Computed values

| Formula | Space group | System | Functional | Energy relative to the unstrained cell [meV/atom] | Mean in-plane stress, positive in tension [GPa] |
|---|---|---|---|---|---|
| Br1 Cd1 H1 O1 | P63mc, hexagonal | +4.5% biaxial strain in the (0001) plane | vdW-DF2 | 16.54 | 3.115 |